First-principles data

We ran HSE06+D3 on calcium lead iodide (Ca$_2$PbI$_6$) [P-31m, No. 162] and found that its mean atomic volume is 42.9 Å³/atom.

When La2AsN [P4/mmm] (-1.2% uniaxial strain along [110]) is calculated with r2SCAN, the mean atomic volume is 24.5 Å³/atom.

When the Ta-Ni compound TaNi [Pm-3m, No. 221] is calculated with SG4 (remark: doubtful: the cell is unstable against strain in DFT), the C$_{11}$ is 209.0 GPa, the C$_{12}$ is 239.7 GPa and the C$_{44}$ is 36.73 GPa.

We ran PBEsol on TaHfZr$_2$C$_2$N$_2$ [C2/m, No. 12] and found that its mean atomic volume is 11.7 Å³/atom.

We ran SCAN+rVV10 on NiBa$_2$O$_2$F$_2$ [I4/mmm, No. 139] and found that its DOS within ~0.2 eV of E$_F$ is 0.275 states/eV per atom, its spin polarization P close to the Fermi level is -66.84 % and its highest spin moment of any atom is 1.048 μB.

When Lu2S3 [R-3m] (on the lattice of Sc2S3) is calculated with HSE06+D3, the calculated band gap is 2.64 eV. In experiments on unstrained Lu2S3 (corundum, R-3c), the band gap is 3.18 eV.

We ran vdW-DF2 on lanthanum cobalt platinum silicide (LaCoPtSi$_2$) [P4/nmm, No. 129] and found that its total magnetic moment per atom is 0.10 μ_B/atom.

When sodium lutetium telluride (NaLuTe$_2$) [P6$_3$/mmc, No. 194] is calculated with CAM-B3LYP+SOC, the C$_{33}$ is 59.31 GPa, the C$_{44}$ is 2.47 GPa, the Poisson's ratio (Voigt–Reuss–Hill average) is 0.348, the polycrystalline longitudinal sound velocity is 2.817 km s⁻¹, the transverse elastic wave velocity in the polycrystal is 1.361 km s⁻¹ and the Debye temperature (elastic) is 143.7 K.